interstitial C near the interface between nitrided SiO2 and the (11-20) face of 4H-SiC, 0.9 Å into the 4H-SiC from interface 2, bonded to 1 O at charge +2, bonded to 1 N + 3 Si at charge -2 | HSE06 (remark: one site in one model; this method missed its lab check) | vertical charge transition level (charge +1 to 0) above the valence-band maximum of 4H-SiC 1.70 eV | relaxation energy after the vertical transition from charge +1 to 0 0.68 eV | vertical charge transition level (charge 0 to +1) above the valence-band maximum of 4H-SiC 0.32 eV | relaxation energy after the vertical transition from charge 0 to +1 0.69 eV | offset ΔQ of the potential energy minima in the configuration coordinate diagram, +1/0 1.6 amu^½ Å